Calculated properties

formula	space group	system	method	result
MgSnN2	P3m1	-3% (0001) biaxial strain	WC	minimum optical phonon frequency ω_min at the Γ point (imaginary modes negative) 113.8 cm-1
TaW	Cmmm	(100) plane strained biaxially by -3.6%, remaining dimensions unchanged	PBE	minimum optical phonon frequency ω_min at the Γ point (imaginary modes negative) 152.5 cm-1
ZrSnSe4	-	atomically thin sheet, under an in-plane biaxial strain of -2.4%	PBEsol	minimum optical phonon frequency ω_min at the Γ point (imaginary modes negative) 21.04 cm-1
TaVWC2	R3m	-	PET-OMAD-S (machine-learned potential)	minimum optical phonon frequency ω_min at the Γ point (imaginary modes negative) 79.33 cm-1
PbSnSSe	R3m	-	PET-OMAD-S (machine-learned potential)	minimum optical phonon frequency ω_min at the Γ point (imaginary modes negative) 39.72 cm-1
LaRhSi3	I4mm	+1.2% shear, axes [100] and [001]	PET-MAD-S 1.6 (machine-learned potential)	minimum optical phonon frequency ω_min at the Γ point (imaginary modes negative) 113.2 cm-1
B2 IrAl	-	uniaxial strain ∥ [111]: -3%, transverse dimensions constant	LDA	minimum optical phonon frequency ω_min at the Γ point (imaginary modes negative) 299.3 cm-1
B4NP3	R3m	-	PBE	minimum optical phonon frequency ω_min at the Γ point (imaginary modes negative) 173.5 cm-1
B7P3Sb4	R3m	-	PET-MAD-S 1.6+D3(BJ) (machine-learned potential)	minimum optical phonon frequency ω_min at the Γ point (imaginary modes negative) 60.23 cm-1
IrCu3Al8	C2	-	MACE-MPA-0 (machine-learned potential)	minimum optical phonon frequency ω_min at the Γ point (imaginary modes negative) 86.40 cm-1
La2O2Se	P-3m1	-0.5% (10-10) biaxial strain	PBEsol	minimum optical phonon frequency ω_min at the Γ point (imaginary modes negative) 105.4 cm-1; average high-frequency dielectric constant 5.745; n_∞ (orientational average) 2.397
1T-HfSe2	-	(0001) plane strained biaxially by +3%, remaining dimensions unchanged	LDA	minimum optical phonon frequency ω_min at the Γ point (imaginary modes negative) 94.43 cm-1
ordered Sn0.75Si0.25C	P-43m	(001) plane strained biaxially by +2.4%, remaining dimensions unchanged	PBE	minimum optical phonon frequency ω_min at the Γ point (imaginary modes negative) 136.3 cm-1; average high-frequency dielectric constant 10.10; n_∞ (orientational average) 3.179
ordered Hf0.25Zr0.5Ti0.25S2	I-42m	-	r²SCAN	minimum optical phonon frequency ω_min at the Γ point (imaginary modes negative) -39.22 cm-1
wurtzite AlN	-	-	PBE	minimum optical phonon frequency ω_min at the Γ point (imaginary modes negative) 235.1 cm-1
RuNiAl2	P4/mmm	-3% biaxial strain in the (001) plane, other dimensions held	PBEsol	minimum optical phonon frequency ω_min at the Γ point (imaginary modes negative) 189.9 cm-1
zinc-blende GaSb	-	(110) plane strained biaxially by +1.5%, remaining dimensions unchanged	PET-OMat-S+D3(BJ) (machine-learned potential)	minimum optical phonon frequency ω_min at the Γ point (imaginary modes negative) 212.8 cm-1
Nb6PtAl	Pm-3	-	PET-OMAD-S (machine-learned potential)	minimum optical phonon frequency ω_min at the Γ point (imaginary modes negative) 102.3 cm-1
W2MoO9	Cmmm	-	LDA	minimum optical phonon frequency ω_min at the Γ point (imaginary modes negative) -336.9 cm-1
TiTa2Co9	P4/mmm	-	PET-OMat-S (machine-learned potential)	minimum optical phonon frequency ω_min at the Γ point (imaginary modes negative) 98.41 cm-1
ZrSe2	-	sheet, +2.4% uniaxial strain along a shortest lattice vector	PBE	minimum optical phonon frequency ω_min at the Γ point (imaginary modes negative) 91.03 cm-1
CrB	Cmcm	-1% uniaxial strain along [010]	PET-OMat-S (machine-learned potential)	minimum optical phonon frequency ω_min at the Γ point (imaginary modes negative) 280.6 cm-1
beta-GaS	-	(0001) plane strained biaxially by -2.25%, remaining dimensions unchanged	PBE+D3(BJ)	minimum optical phonon frequency ω_min at the Γ point (imaginary modes negative) 31.85 cm-1
ordered In0.5Ga0.5N	P3m1	-	LDA	minimum optical phonon frequency ω_min at the Γ point (imaginary modes negative) 106.4 cm-1